Calculated properties

## reaction Ni(iPr-dad)* → Ni* + iPr-dad* on Ni-terminated δ-Ni2Si(100) (axes b < a < c), iPr-dad: 1,4-diisopropyl-1,4-diazabutadiene
harmonic transition-state theory on RPBE//rev-vdW-DF2 results
remark: an earlier saddle may be higher
log10 of the forward rate constant in s⁻¹ at 200 °C: 10.8
log10 of the forward rate constant in s⁻¹ at 300 °C: 11.2
log10 of the forward rate constant in s⁻¹ at 400 °C: 11.5
log10 of the reverse reaction rate per site in s⁻¹ at unit coverages and 300 °C: 13.1